DFT results

According to PBEsol, rock-salt SnAs (Fm-3m) (remark: without LO-TO splitting) has a highest optical phonon frequency at Γ of 98 cm-1.